Computed values

1. monoclinic Al₇As₃Sb₄ in Cm: PET-OMAD-S (machine-learned potential) lowest zone-center optical phonon frequency (negative if imaginary) 53.06 1/cm